Computed values

We ran r²SCAN on an O atom (bonded to 4 Zn; 3.45 Å from the defect) at an O vacancy holding two H (charge +2; as one H on metal and a hydroxyl; the missing O was bonded to 1 In, 1 Ga and 2 Zn; nearest metals Ga at 1.8 Å, Zn at 2.1 Å, In at 2.3 Å, Zn at 2.5 Å and Zn at 3.3 Å) in amorphous InGaZnO4 (cooled at 270 K/ps) (remark: not checked against measurements; a learned potential made the glass; without the cell's charged background, about 0.2 eV higher per unit of positive charge; with the core hole its sign may differ) and found that its O 1s BE shift (initial state only) vs. mean O BE of the defect-free film is 0.08 eV and its initial-state ΔBE(O 1s) vs. the same atom without the defect is -0.36 eV.